First-principles data

Within MACE-MPA-0 (machine-learned potential), LiCaZn4Ga2Al2 (C222, orthorhombic) (remark: doubtful: the cell and its end members may not have kept one structure) is found to have an energy of mixing from CaZn2GaAl and LiZn2GaAl in the I-4m2 structure of 8.378 meV/atom.